GGA-PBEsol run on Al5Ag2Ni [R3m], (11-20) facet, t_film = 5.7 Å (remark: doubtful: the cells may differ in a second way, such as a distortion that only some of them made, so their differences needn't come from the stated change) finished: specific surface energy = 1.14 J/m²
r²SCAN run on RuCo5Al6 [C2/m], Ir substituting for Co (site 1 of 3), 1 in 15 finished: a = 4.048 Å, cell parameter along the b axis = 12.14 Å, c = 5.749 Å, average of the 8 shortest interatomic distances from the doping site = 2.524 Å, relative change in volume per atom = 1.187 %
OFR2 run on LaSrAs2O8 [I-4] finished: DOS within ~0.4 eV of EF = 0.771 states/eV per atom
HSE run on Ga3In4N7 [Cm], carbon substituting for nitrogen (site 6 of 7), 1 in every 21 substituted finished: calculated maximum gap around the Fermi energy = 0.643 eV, calculated HOMO-LUMO gap = 0.000 eV
r2SCAN+SOC run on RhTa8 [I4/mmm] (remark: doubtful: it includes the strain energy of another functional's geometry) finished: formation energy per atom = -0.16 eV/atom
GGA-PBEsol run on WLa2N4 [Fddd], (010) facet, t_film = 10.6 Å finished: ionization potential = 4.08 eV
r²SCAN run on NbTaAl2O8 [Cm], silicon substituting for aluminum (site 1 of 2), 1 in every 8 substituted finished: a = 12.10 Å, cell parameter along the b axis = 3.764 Å, c = 6.464 Å, average of the 6 shortest interatomic distances from the doping site = 1.811 Å, relative change in volume per atom = -0.709 %
HSE run on Al5P2Sb3 [Imm2] finished: calculated minimum direct band gap = 1.025 eV
r²SCAN run on Mg4SnSe2STe2 [Pm] finished: formation energy per atom = -1.05 eV/atom
HSE run on CaCs2I3Cl [Immm] (remark: doubtful: the cell and its end members may not have kept one structure) finished: ΔE_mix vs. I4/mmm Cs2CaI4 and I4/mmm Cs2CaCl4 = -14.49 meV per atom
r²SCAN run on InRhLa [P-62m], (10-10) facet, t_film = 19.6 Å finished: specific surface energy = 1.05 J/m²
SG4 run on Ag5Al3 [Cm], neutral Ag vacancy (site 1 of 4), 32-atom cell finished: DOS within ~0.4 eV of EF = 0.266 states/eV per atom
HSE run on NaBTiO4 [I-4] finished: calculated maximum gap around the Fermi energy = 5.958 eV, calculated HOMO-LUMO gap = 5.958 eV
r²SCAN run on ZnPd2LaMg [I-4m2], (100) facet, t_film = 8.0 Å (remark: doubtful) finished: DOS within ~0.2 eV of EF = 0.504 states/eV per atom
GGA-PBEsol run on NiCo3As3S5 [R3], chromium substituting for cobalt, 1 in every 6 substituted finished: DOS within ~0.4 eV of EF = 0.411 states/eV per atom
r²SCAN run on Bi4Ti [C2/c], (001) facet, t_film = 9.0 Å finished: DOS within ~0.2 eV of EF = 0.613 states/eV per atom